Computed values

We ran r2SCAN+DMFT at 600 K, paramagnetic on tetragonal Cu4BiAg2O8 in No. 139 (double counting: following, kelvin: 600) (remark: with its metals' d counts shifted unequally) and found that its mass enhancement m*/m from DFT+DMFT is 1.48.